| Formula | Symmetry | Theory | Remark | Mixing energy relative to Ba5Ta2Nb2O15 and Sr5Ta2Nb2O15 in the P-3m1 structure [meV atom⁻¹] |
|---|---|---|---|---|
| Nb2Ta2Sr2Ba3O15 | P3m1, No. 156 | DFT-PBEsol | doubtful: the cell and its end members may not have kept one structure | 8.264 |